Crystal; Space group; Case; Method; Remark; Result
ordered Hf0.5Zr0.5Se2; I-4m2, #119; neutral Hf monovacancy (V_Hf), pure-element reservoirs, 30-atom supercell; PBEsol; -; defect formation enthalpy ΔHf 6.0 eV
InAuNiSn (11-20) surface; P3m1, #156; slab thickness = 6.3 Å; vdW-DF2; doubtful: it includes the strain energy of another functional's geometry; surface energy per unit area 0.6 J m-2
ZrSeTe; R3m, #160; two-dimensional crystal, 1L nanosheet; PW91; doubtful; IP 5.6 eV
Cu4O3; I41/amd; neutral O interstitial, 28-atom cell; PBE; -; maximum host-atom displacement 0.171 Å
ordered Sn0.3Ge0.3Si0.4; Cm, #8; neutral Si monovacancy (V_Si) (next to 3 Ge and 1 Sn), supercell of 30 atoms; PBE; -; calculated E_gap (HOMO-LUMO) 0.000 eV
AgAu2In; F222, #22; -; PBE; -; density of electronic states g(E) within roughly 0.4 eV on either side of the Fermi level 0.270 states/eV per atom
MnP-type MoAs; Pnma, #62; -; PBE; -; "cell parameter a 6.051 Å; cell length b 3.381 Å; c 6.433 Å; crystallographic density Dx 8.623 g cm⁻³; ⟨dNN⟩ 2.550 Å; shortest interatomic distance 2.550 Å"
TiSi2C3; P6_3mc, #186; substitutional N impurity at the C site (N_C) (next to 4 Si), N doping level: 5.56%; HSE06; -; "calculated largest energy gap near the Fermi level 1.605 eV; calculated E_gap (HOMO-LUMO) 0.000 eV"
CoAgAl2; -; (110)-oriented film, ≈8-Å-thick layer with the outermost Al substituted by In, indices in the ordered crystal's lattice basis; PBEsol; -; "⟨dNN⟩ 2.518 Å; height difference Δz between the highest and lowest atoms 6.912 Å; substituent–host nearest-neighbor distance in the film 2.565 Å"
CuGaSSe; Cc; I substituting for S, under +0.75% of biaxial strain in the (001) plane ({001} on the underlying tetragonal axes), 1 in 8; r²SCAN+D3(BJ)-ATM; -; energy of substitution 2.4 eV
PbSnO2; P2_1/m, #11; two-dimensional crystal, 2-layer; r2SCAN; -; calculated energy gap 1.6 eV
FeCo3; P4/mmm; (110) surface, 5.3 Å film; PBE; -; electron work function 4.6 eV
MgZn5O6 (10-10) surface; P31m, #157; slab thickness = 9.7 Å; PBEsol; -; CBM depth below vacuum 4.7 eV
ordered Ba0.5Sr0.5HfO3; Cmmm, #65; -; r2SCAN; -; K0 165 GPa
stishovite (SiO2); P4_2/mnm, #136; substitutional N impurity at the O site (N_O), N doping level: 25%; PBEsol; -; "total spin moment ms of the cell 0.974 Bohr magnetons; maximum site-projected spin moment 0.689 Bohr magnetons"
SrMg2CS; P3m1, #156; neutral S monovacancy (V_S), supercell of 30 atoms; PBEsol; -; "calculated largest energy gap near the Fermi level 1.036 eV; calculated E_gap (HOMO-LUMO) 1.036 eV"